First-principles data

We ran r²SCAN + SOC on hole carriers in ordered Sc0.5Al0.5N in Pmc21 and found that its Seebeck coefficient (1e+18 cm⁻³ doping, 900 K) is 748 uV/K, its Seebeck coefficient (1e+19 cm⁻³ doping, 900 K) is 550 uV/K, its Seebeck coefficient (1e+20 cm⁻³ doping, 900 K) is 355 uV/K and its Seebeck coefficient (1e+21 cm⁻³ doping, 900 K) is 180 uV/K.
When n-type conduction in calcium aluminum oxide (Ca11Al14O32) in C2 is calculated with r²SCAN + SOC, the Seebeck coefficient (1e+18 cm⁻³ doping, 900 K) is -559 uV/K, the Seebeck coefficient (1e+19 cm⁻³ doping, 900 K) is -362 uV/K and the Seebeck coefficient (1e+20 cm⁻³ doping, 900 K) is -176 uV/K.
We ran HSE06 + SOC on electrons in B2S2O9 in C2 and found that its Seebeck coefficient (1e+18 cm⁻³ doping, 900 K) is -576 uV/K, its Seebeck coefficient (1e+19 cm⁻³ doping, 900 K) is -378 uV/K, its Seebeck coefficient (1e+20 cm⁻³ doping, 900 K) is -190 uV/K and its Seebeck coefficient (1e+21 cm⁻³ doping, 900 K) is -50 uV/K.
We ran r²SCAN + SOC on holes in AuAlS2 in R-3m and found that its Seebeck coefficient (1e+18 cm⁻³ doping, 900 K) is 812 uV/K, its Seebeck coefficient (1e+19 cm⁻³ doping, 900 K) is 614 uV/K, its Seebeck coefficient (1e+20 cm⁻³ doping, 900 K) is 417 uV/K and its Seebeck coefficient (1e+21 cm⁻³ doping, 900 K) is 229 uV/K.
We ran r²SCAN + SOC on hole carriers in OSSb2Se in C2/m (remark: The undoped crystal's own electrons and holes change the coefficient by 10 μV/K or more up to 10¹⁸ per cm³ at 900 K, and the second set's often at heavier doping and lower temperature too. Those values hang on the gap, and on giving electrons and holes the same relaxation time. r2SCAN usually makes a gap too narrow. HSE06 gives these bands a gap of 1.57 eV) and found that its Seebeck coefficient (1e+18 cm⁻³ doping, 900 K) is 651 uV/K, its Seebeck coefficient (1e+19 cm⁻³ doping, 900 K) is 542 uV/K, its Seebeck coefficient (1e+20 cm⁻³ doping, 900 K) is 346 uV/K and its Seebeck coefficient (1e+21 cm⁻³ doping, 900 K) is 158 uV/K.
We ran r²SCAN + SOC on hole carriers in chalcopyrite copper gallium sulfide and found that its Seebeck coefficient (1e+18 cm⁻³ doping, 900 K) is 750 uV/K, its Seebeck coefficient (1e+19 cm⁻³ doping, 900 K) is 557 uV/K, its Seebeck coefficient (1e+20 cm⁻³ doping, 900 K) is 362 uV/K and its Seebeck coefficient (1e+21 cm⁻³ doping, 900 K) is 185 uV/K.
We ran r²SCAN + SOC on hole carriers in niobium oxide diiodide in C2 (remark: The undoped crystal's own electrons and holes change the coefficient by 10 μV/K or more up to 10¹⁹ per cm³ at 900 K, and the second set's often at heavier doping and lower temperature too. Those values, of which some even have their sign reversed, hang on the gap, and on giving electrons and holes the same relaxation time. r2SCAN usually makes a gap too narrow. HSE06 gives these bands a gap of 1.61 eV) and found that its Seebeck coefficient (1e+18 cm⁻³ doping, 900 K) is -69 uV/K, its Seebeck coefficient (1e+19 cm⁻³ doping, 900 K) is 533 uV/K, its Seebeck coefficient (1e+20 cm⁻³ doping, 900 K) is 374 uV/K and its Seebeck coefficient (1e+21 cm⁻³ doping, 900 K) is 176 uV/K.
When hole carriers in chromyl fluoride in P21/c is calculated with HSE06 + SOC (remark: The holes are so heavy that they may hop rather than move in bands, which the calculation assumes), the Seebeck coefficient (1e+18 cm⁻³ doping, 900 K) is 879 uV/K, the Seebeck coefficient (1e+19 cm⁻³ doping, 900 K) is 681 uV/K, the Seebeck coefficient (1e+20 cm⁻³ doping, 900 K) is 482 uV/K and the Seebeck coefficient (1e+21 cm⁻³ doping, 900 K) is 282 uV/K.
We ran HSE06 + SOC on hole carriers in zinc oxysulfate in Cmcm and found that its Seebeck coefficient (1e+18 cm⁻³ doping, 900 K) is 746 uV/K, its Seebeck coefficient (1e+19 cm⁻³ doping, 900 K) is 547 uV/K, its Seebeck coefficient (1e+20 cm⁻³ doping, 900 K) is 350 uV/K and its Seebeck coefficient (1e+21 cm⁻³ doping, 900 K) is 161 uV/K.
We ran HSE06 + SOC on hole carriers in Al2SSe3Zn in P1 and found that its Seebeck coefficient (1e+18 cm⁻³ doping, 900 K) is 784 uV/K, its Seebeck coefficient (1e+19 cm⁻³ doping, 900 K) is 586 uV/K, its Seebeck coefficient (1e+20 cm⁻³ doping, 900 K) is 389 uV/K and its Seebeck coefficient (1e+21 cm⁻³ doping, 900 K) is 196 uV/K.
We ran r²SCAN + SOC on hole carriers in cesium palladium chloride (CsPdCl3) in Ibam (remark: The undoped crystal's own electrons and holes change the coefficient by 10 μV/K or more up to 10¹⁸ per cm³ at 900 K, and the second set's often at heavier doping and lower temperature too. Those values hang on the gap, and on giving electrons and holes the same relaxation time. r2SCAN usually makes a gap too narrow. HSE06 gives these bands a gap of 3.05 eV; The holes are so heavy that they may hop rather than move in bands, which the calculation assumes) and found that its Seebeck coefficient (1e+18 cm⁻³ doping, 900 K) is 787 uV/K, its Seebeck coefficient (1e+19 cm⁻³ doping, 900 K) is 627 uV/K, its Seebeck coefficient (1e+20 cm⁻³ doping, 900 K) is 429 uV/K and its Seebeck coefficient (1e+21 cm⁻³ doping, 900 K) is 234 uV/K.
When holes in Pb2ZrTiO6 in Cm is calculated with r²SCAN + SOC, the Seebeck coefficient (1e+18 cm⁻³ doping, 900 K) is 664 uV/K, the Seebeck coefficient (1e+19 cm⁻³ doping, 900 K) is 467 uV/K, the Seebeck coefficient (1e+20 cm⁻³ doping, 900 K) is 283 uV/K and the Seebeck coefficient (1e+21 cm⁻³ doping, 900 K) is 146 uV/K.
When electrons in SrCu2F8 in I422 is calculated with HSE06 + SOC (remark: The electrons are so heavy that they may hop rather than move in bands, which the calculation assumes), the Seebeck coefficient (1e+18 cm⁻³ doping, 900 K) is -835 uV/K, the Seebeck coefficient (1e+19 cm⁻³ doping, 900 K) is -637 uV/K, the Seebeck coefficient (1e+20 cm⁻³ doping, 900 K) is -438 uV/K and the Seebeck coefficient (1e+21 cm⁻³ doping, 900 K) is -239 uV/K.
We ran r²SCAN + SOC on hole carriers in Cd3STe2 in P3m1 (remark: The undoped crystal's own electrons and holes change the coefficient by 10 μV/K or more up to 10¹⁸ per cm³ at 600 K and up to 10¹⁹ at 900 K, and the second set's often at heavier doping and lower temperature too. Those values, of which some even have their sign reversed, hang on the gap, and on giving electrons and holes the same relaxation time. r2SCAN usually makes a gap too narrow. HSE06 gives these bands a gap of 0.70 eV) and found that its Seebeck coefficient (1e+18 cm⁻³ doping, 900 K) is -74 uV/K, its Seebeck coefficient (1e+19 cm⁻³ doping, 900 K) is 246 uV/K, its Seebeck coefficient (1e+20 cm⁻³ doping, 900 K) is 168 uV/K and its Seebeck coefficient (1e+21 cm⁻³ doping, 900 K) is 88 uV/K.
We ran HSE06 + SOC on hole carriers in Ca4OPSb in I4mm and found that its Seebeck coefficient (1e+18 cm⁻³ doping, 900 K) is 625 uV/K, its Seebeck coefficient (1e+19 cm⁻³ doping, 900 K) is 429 uV/K, its Seebeck coefficient (1e+20 cm⁻³ doping, 900 K) is 247 uV/K and its Seebeck coefficient (1e+21 cm⁻³ doping, 900 K) is 113 uV/K.
We ran HSE06 + SOC on hole carriers in Ag2BaSe4Si in I222 and found that its Seebeck coefficient (1e+18 cm⁻³ doping, 900 K) is 508 uV/K, its Seebeck coefficient (1e+19 cm⁻³ doping, 900 K) is 312 uV/K and its Seebeck coefficient (1e+20 cm⁻³ doping, 900 K) is 137 uV/K.